DFT results

HSE12s gives the (110) face of CuAg9 (Pmmm, No. 47) (9.3 Å film) (remark: doubtful) a density of states within about 0.2 eV of the Fermi level of 0.372 states/eV per atom.

DFT-PBEsol gives the (100) face of GaPtNb6 (I4/mmm, No. 139) (9.5 Å film) (remark: doubtful) a density of states within about 0.2 eV of the Fermi level of 1.107 states/eV per atom.

DFT-r2SCAN predicts that the (11-20) face of SnGaHf4N2 (P-6m2, No. 187) (8.0 Å film) has a density of states within about 0.2 eV of the Fermi level of 0.388 states/eV per atom.

DFT-r2SCAN predicts that the (010) face of Rh6Mg5Te (Cmmm, No. 65) (6.6 Å film) has a density of states within about 0.2 eV of the Fermi level of 0.547 states/eV per atom.